Compound	Space group	System	Theory	Result
SnAg2BaS2Te2	C2	-	DFT-PBEsol	formation energy -0.62 eV atom⁻¹
Sn2CSi	R3m	-	DFT-PBEsol	lowest zone-centre optic mode frequency (negative when imaginary) -54.75 1/cm
Ca4SbTe2Cl	I4/mmm	-	DFT (LDA)	formation energy -1.67 eV atom⁻¹
AlGaAgNi	F-43m	-	DFT-PBEsol	electron-phonon resistivity at 300 K 14.3 μΩ cm
Ga3InN4	P-43m	-	DFT (LDA)	formation energy -0.54 eV atom⁻¹
MoW2TaP4	P3m1	-	mBEEF	atomic volume 14.4 Å^3/atom
Cd3PBrI2	Pm	-1.5% uniaxial strain along [010]	DFT-r2SCAN	first-shell Br bond distance (max.) 2.854 Å; mean ε_trans 0.508 %
HfSn3SSe7	P3m1	+2.4% biaxial strain in the (0001) plane, other dimensions held	HSE06+D3(BJ)	calculated energy gap 1.11 eV